Calculated properties

* GaIr<sub>2</sub>SiSr<sub>2</sub> (space group P4mm, No. 99), neutral missing Ir atom (v<sub>Ir</sub>), 24-atom supercell, elemental reference states: LDA E<sub>f</sub> 1.95 eV
* TiMo2NbSe8 (space group Pmm2), neutral Ti-on-Mo antisite (site 2 of 2), 24-atom cell, from the pure elements: r2SCAN+rVV10 E<sub>f</sub> -0.90 eV